## bond-breaking step MoO2Cl2* → MoO2Cl* + Cl* on chlorine-precovered molybdenum (110), 5.3 Cl nm⁻², surface cell area 1.12 nm²
optB88-vdW//rev-vdW-DF2 results
remark: the same calculation in rev-vdW-DF2 missed its lab check on clean surfaces' barriers; the layer rearranges into a higher form than its reference, and a lower one may exist; an adsorbed state may be short-lived; it may split as it lands
Ea from the adsorbed reactant: 0.21 eV

## CCHC(C)CH(C)O* dissociation into CCHC(C)CHO* and C* on Ru(10-11)
r2SCAN+rVV10//rev-vdW-DF2 results
remark: the same calculation in rev-vdW-DF2 missed its lab check
Ea from the adsorbed reactant: 0.50 eV

## the reaction RhO(CH2CHCH2)* → Rh(CH2CHCH2)* + O* on Rh(111)
rev-vdW-DF2 results
remark: this method missed its lab check
Ea from the adsorbed reactant: 0.15 eV

## cleavage of hydrogen from surface-bound CH3CH2CH3, with CH3CH2CH2 and H both staying adsorbed, on tetragonal MoSi2(112) terminated by silicon
RPBE//rev-vdW-DF2 results
remark: the reactant is unbound in this method, so this means little
Ea from the adsorbed reactant: 1.62 eV

## CCC* dissociation into C2* and C* on Ir(211)
optB88-vdW//rev-vdW-DF2 results
remark: the same calculation in rev-vdW-DF2 missed its lab check; the barrier may be too low, as DFT didn't follow the whole path
Ea from the adsorbed reactant: 1.38 eV